DFT results

compound; space group; system; functional; remark; work function [eV]
(110)-oriented Bi₂SnZn surface; I-42d; 6.9 Å thin film; r2SCAN; -; 4.4
AgPd₈; -; film, in (100) orientation,, approx. thickness: 8 Å, orientation: {110} (parent cubic basis), substitution: Pt for outermost Pd; LDA; -; 5.4
(010)-oriented ZnRh₂Y₂ surface; C2/c; 5.3 Å thin film; SG4; -; 3.1
AgF₂; -; film, in (010) orientation,, with a thickness of about 11 Å; OFR2; -; 7.1
Ti2Fe; I4/mmm; (100) surface, 8.9 Å film; r2SCAN; doubtful; 3.7
(10-10)-oriented AlLa₆Sb₂ surface; P-62m; 22.0 Å thin film; PBEsol; -; 2.8
(001)-oriented Nb₂Te surface; C2/m; 9.5 Å thin film; HSE06; -; 3.8
Ag₅Zr₃; -; film, in (110) orientation,, approximately 7 Å thick, with Au on the outermost Ag sites; HSE06; -; 4.2
(0001)-oriented AlPd₆La₂ surface; R-3m; 11.6 Å thin film; r2SCAN; -; 4.1
(110)-oriented CoY₃Te surface; P2₁/m; 3.5 Å thin film; vdW-DF2; -; 3.2
(10-10)-oriented Ru₃Zr₂Hf surface; P-3m1; 11.8 Å thin film; PBEsol; -; 3.5
(100)-oriented InPt₃ surface; I4/mmm; 8.1 Å thin film; HSE06; -; 5.0